Formula & Symmetry & System & Method & Remark & EA [eV] & experiment \\
\hline
Ba2C6CaN6O6(01-12) & R-3, rhombohedral & outermost layer O (out of BaO), subsurface Ba (out of BaO) and C, from the bulk band edges & r2SCAN & - & 1.50 & - \\
SiO2 (silicon(IV) oxide) & C2221, orthorhombic & (110) facet, outermost layer O, subsurface Si, from the bulk band edges & r2SCAN & - & 3.07 & SiO2 (amorphous): electron affinity 0.9 eV (300 K, approximate) \\
ClO3SeSm(010) & Pnma, orthorhombic & outermost layer O, subsurface SmSeOCl, from the bulk band edges & HSE06 & 4f levels left out & 2.26 & - \\
Sr3BiP & Pnma & (010) surface, ending in half a plane of SrBi over Sr, from the bulk band edges & HSE06 & - & 2.72 & - \\
Mg2N3Ta(110) & Cmc21, orthorhombic & outermost layer N, subsurface MgTaN, from the bulk band edges & HSE06 & - & 0.71 & - \\
pyrite-type N2Si(210) & - & outermost layer a half-occupied layer of N, subsurface a half-occupied layer of Si, a half-occupied layer of N, a half-occupied layer of N, a half-occupied layer of Si, a half-occupied layer of N and N, from the bulk band edges & r2SCAN & - & 0.82 & - \\
Cd5ZnO6 & C2/m & (131) surface, ending in Cd5ZnO6 over Cd5ZnO6, from the bulk band edges & r2SCAN & - & 4.74 & - \\
Zn4O3S & I-42m & (001) surface, ending in half a plane of Zn over 2 O, from the bulk band edges & r2SCAN & - & 4.18 & - \\
HgBeTe2 & I-42d & (110) surface, ending in Te over HgBe, from the bulk band edges & HSE06 & - & 3.55 & - \\
NiPS3 (nickel hexathiohypodiphosphate) & C2/m, monoclinic & (001) facet, outermost layer 3 S, subsurface P, from the bulk band edges & HSE06 & - & 3.84 & - \\
CuC2NH2Br & P-1 & (11-1) surface, ending in Cu over NH, from the bulk band edges & r2SCAN+rVV10 & - & 3.98 & - \\
Cs3NaPt2(CN)8·3H2O & C2/c & (010) surface, ending in Cs (out of CsH2) over Pt2C8N6, 2 N, 2 H (out of CsH2) and 4 H, from the bulk band edges & r2SCAN+rVV10 & - & 3.60 & - \\
AgCrP2S6 & P2/c & (010) surface, ending in Ag over 2 S, from the bulk band edges & HSE06 & - & 3.99 & - \\
YCrO4 (yttrium chromate(V)) & I41/a, tetragonal & (001) facet, outermost layer 2 O, subsurface YCr, from the bulk band edges & r2SCAN+U & - & 5.49 & - \\
Ca2S4Zr(010) & Pbam, orthorhombic & outermost layer S, subsurface Zr, from the bulk band edges & HSE06 & - & 4.40 & - \\
Cd3SeTe2(010) & Cc, monoclinic & outermost layer Cd2TeSe, subsurface Cd2TeSe, from the bulk band edges & HSE06 & - & 4.42 & - \\
MnC6O6N2H6S2F6(021) & P-1, triclinic & outermost layer ON, subsurface F, from the bulk band edges & HSE06 & - & 1.91 & - \\
MgHgSe2 & R3m & (11-20) surface, ending in MgHgSe2 over MgHgSe2, from the bulk band edges & HSE06 & - & 4.88 & - \\
Zn2SiO4 (zinc orthosilicate) & I-42d, tetragonal & (101) facet, outermost layer a half-occupied layer of Zn, subsurface Zn and O, from the bulk band edges & r2SCAN & - & 3.38 & - \\
CdMgP4Sn2(001) & I-4, tetragonal & outermost layer a half-occupied layer of P, subsurface CdSn, from the bulk band edges & HSE06 & - & 4.08 & - \\
Ba(ClO4)2·3H2O(10-12) & P63/m, hexagonal & outermost layer O (out of OH2), subsurface OH (out of ClO3H), ClO2 (out of ClO3H), O, 2 O, 2 H (out of OH2) and Cl, from the bulk band edges & r2SCAN & - & 2.06 & - \\
Ba2F6Zn(001) & Cmce, orthorhombic & outermost layer a half-occupied layer of F, subsurface F, from the bulk band edges & HSE06 & - & 1.19 & - \\
InAl7N8 & Cm & (001) surface, ending in InAlN2 over Al2N2, from the bulk band edges & r2SCAN & - & 1.77 & - \\
Ca2N3V(10-1) & C2/c, monoclinic & outermost layer CaV, subsurface CaN2, from the bulk band edges & r2SCAN & - & 1.31 & - \\